{"compound": "w-ZnO:Cd with Cd at 25% of cation sites", "system": "(0001) film, equibiaxial strain 0%, one SQS realization, cell contents Zn₃₆Cd₁₂O₄₈", "method": "PBEsol", "remark": "not checked against measurements; the gap is narrow, which makes responses unsure", "longitudinal wave velocity along the c axis at constant electric displacement [km/s]": 5.71}
{"compound": "Al(CH₃)₂ on Al/Co-terminated CoAl(110) with 6.6 preadsorbed CO per nm²", "system": "A = 0.91 nm²", "method": "RPBE//rev-vdW-DF2", "remark": "the same calculation in rev-vdW-DF2 missed its lab check on clean surfaces", "formation energy, ΔE_form, using solid Al, CH₄ gas and H₂ gas as references [eV]": 0.71}
{"compound": "Al(C₂H₅)₃Cl* + Cu* ⟶ Al(C₂H₅)₂Cl* + Cu(C₂H₅)* on the mixed Al-Cu termination of the θ phase of CuAl₂, (101) face", "method": "optB88-vdW//rev-vdW-DF2", "remark": "this method puts whole depositions too far uphill", "reaction energy relative to isolated adsorbed species, without coadsorbate interactions [eV]": -0.45}
{"compound": "zircon-type hafnium orthosilicate", "system": "Ag_Si defect", "method": "r²SCAN with HSE06 band edges", "remark": "less sure for a partly filled d or f shell; the host's gap may be too narrow", "charge-state transition level (-2/-3) referenced to the VBM [eV]": 4.36, "charge-state transition level (-2/-3) under the CBM [eV]": 2.89}
{"compound": "RuF₅ + CH₃OH → Ru(CH₃O)F₄ + HF (gas-phase protonolysis)", "method": "PBE0-D3(BJ)//ωB97X-D3(BJ)", "remark": "the same calculation in ωB97M-V missed its lab check on activation energies; the saddle lies below the separated products", "ΔH‡(298 K) from separated reactants on the quartet surface [kJ/mol]": -89.8}
{"compound": "thermal ALD of ruthenium on Ru(101̄1) from Ru(p-cymene)(1,3-cyclohexadiene) with O₂ then H₂ as co-reactants", "system": "doses: 10 Pa for 2 s then 100 Pa for 10 s then 100 Pa for 10 s, with 5 s purges, chd: 1,3-cyclohexadiene, cymene: p-cymene", "method": "a mean-field microkinetic model on optB88-vdW//rev-vdW-DF2 (worse than guessing on published processes)", "remark": "this model missed its lab check; the model has no sink for the precursor's carbon, so any that stays limits growth; saturation is unsure, as dense layers rebuild the surface; self-limited growth", "net Ru GPC at 100 °C [atoms/nm²]": 0.42, "net Ru GPC at 200 °C [atoms/nm²]": 0.60, "net Ru GPC at 300 °C [atoms/nm²]": 1.1, "net Ru GPC at 400 °C [atoms/nm²]": 0.81}
{"compound": "amorphous InGaZnO_x (In/Ga/Zn molar ratio 2/1/3)", "system": "In atom (bonded to 6 O; to 5 O without the defect; 3.06 Å from the defect) at interstitial H (charge -1; as a hydroxyl; nearest metals Zn at 2.5 Å, In at 2.7 Å, Zn at 2.7 Å, Zn at 2.8 Å and In at 3.1 Å)", "method": "LAK on r²SCAN geometries", "remark": "such values missed their lab check, which had only other elements; a learned potential made the glass; metals trap two of the electrons, and in HSE06 such forms are almost never as stable as charge +1; includes a lasting rearrangement of the glass", "¹¹⁵In C_Q [MHz]": 289}
{"compound": "reaction Rh(EtCp)(chd)* + H* → Rh(chd)* + EtCpH* on Rh(211)", "system": "EtCpH: 1-ethylcyclopentadiene, chd: 1,3-cyclohexadiene", "method": "harmonic transition-state theory on RPBE//rev-vdW-DF2", "remark": "the path may rise further; only an estimate, as no saddle converged", "lg(k_rev/s⁻¹) at 300 °C, site-normalised, unit coverages": -24.6}